DFT results

r2SCAN meta-GGA predicts that an In atom (bonded to 4 O; to 5 O without the defect; 3.75 Å from the defect) at interstitial H (charge -1; as a hydroxyl; nearest metals Ga at 2.4 Å, Zn at 2.5 Å, Ga at 3.1 Å, Ga at 3.6 Å and Zn at 3.6 Å) in low-density amorphous InGaZnO4 (5.24 g/cm³) (remark: such values missed their lab check, which had only other elements; a learned potential made the glass; it may ionize in a larger cell; metals trap two of the electrons, and in HSE06 such forms are almost never as stable as charge +1; includes a lasting rearrangement of the glass) has a ¹¹⁵In NQCC (C_Q) of -266 MHz and a η (EFG) of 0.58.